Crystal  Space group  System  Method  Remark  Result
SiN:H (amorphous, H content 20 at.%, model Si44N62H26)  -  reaction Si-H + H2S → Si-SH + H2 of one molecule with one Si-H bond, at one 1.47 Å bond picked as typical, with the attacked Si bonded to 1 H and 3 N, and the leaving H to 1 Si  r2SCAN on r2SCAN+rVV10 geometries  not checked against measurements; the glass is a bond-switching model  energy of the pre-reaction complex relative to the gas-phase molecule and the bare glass 0.72 eV
Si  Fd-3m  Ga on Si's site at the Frank partial of interstitial type, Burgers vector 1/3⟨111⟩, line along ⟨110⟩, fault plane (111), core structure: 5/7 ring, with every atom fourfold, one defect per 15.4 Å of line  dielectric-dependent r2SCAN hybrid on r2SCAN geometries  the same calculation in r2SCAN missed its lab check  segregation energy to the dislocation for charge state -1, sign chosen so that positive means attraction 0.50 eV